Calculated properties

PBE+D3(BJ) predicts that Hf2S2SeTe [P3m1, No. 156] has a formation energy of -1.37 eV/atom.
MACE-MPA-0 (machine-learned potential) predicts that MoPtNi [Imm2] has a formation energy of -0.25 eV/atom.
DFT (PBEsol) predicts that Ta2Nb3P5 [Immm, No. 71] has a formation energy of -0.61 eV/atom.
MACE-MPA-0 (machine-learned potential) gives MgZnIn4O8 [F-43m, No. 216] a formation energy of -1.85 eV/atom.
r2SCAN+D3(BJ) gives In3GaSe2S2 [R3m, No. 160] a formation energy of -0.68 eV/atom.
DFT (PBEsol) gives Sc2TiAlO6 [P4/mmm, No. 123] a formation energy of -2.89 eV/atom.
r2SCAN+rVV10 predicts that FeRu [P4/mmm, No. 123] (remark: doubtful) has a formation energy of 0.47 eV/atom.
RPBE gives LaYTi2O6 [P4/mmm, No. 123] (remark: doubtful: it includes the strain energy of another functional's geometry) a formation energy of -3.00 eV/atom.